Simulation summary

compound  space group  theory  remark  E_f [eV/atom]
AlPt2TiCa  I-4m2, #119  HSE  doubtful: it includes the strain energy of another functional's geometry  -1.0
Al3CuTa4  P3m1, #156  r²SCAN  -  0.0
Li4ZrS4  I-42m  OFR2  doubtful: the cell isn't fully relaxed  -1.4
Ta6CN2  P-31m  r2SCAN+SOC  -  -0.9
Y2ZnIn3  Cm  GGA-PBEsol  -  -0.5
Al3Ga2NiSc3  P-62m, #189  AM05  -  -0.7
WZr2Si2  P4/mbm, #127  HSE  doubtful: it includes the strain energy of another functional's geometry  -0.8
Al5TaTi2  Pmmm, #47  GGA-PBEsol  -  -0.4
Ga3WTi4  P4/mmm, #123  TPSS  doubtful: it includes the strain energy of another functional's geometry  -0.4
In2ScAlN4  Cm, #8  PET-OMAD-S (machine-learned potential)  -  -0.7
WRuCoNi  Pmmm  GGA-PBEsol  -  -0.1
AuTa2  Fmmm, #69  PET-OMat-S (machine-learned potential)  -  -0.1
PdKRbH2  I4mm, #107  MS2  doubtful: it includes the strain energy of another functional's geometry  -0.2
SnGaInCdAs4  I-4, #82  vdW-DF3-opt2  -  -0.2
AlYF6  Fm-3m, #225  GGA-PBEsol  -  -3.8
Al2B4N5P  R3, #146  DFT-LDA  -  -1.1
Au2RbCs3AsP  Pm, #6  DFT-LDA  -  -0.6
SnAl3Ca2Ge4  Cm, #8  GGA-PBEsol  -  -0.3
CuCaP  P63/mmc, #194  MACE-MPA-0 (machine-learned potential)  -  -0.9
Pb2CdSnTe4  P2/m  r²SCAN  -  -0.4
ZnHgS2  R3m, #160  AM05  -  -0.4
VRh3  Pm-3m  DFT-LDA  -  -0.4
NbSe2H  R3m  r2SCAN+D3(BJ)  -  -0.9
Ga3Al3As4Sb2  Cm  WC  doubtful: it includes the strain energy of another functional's geometry  -0.3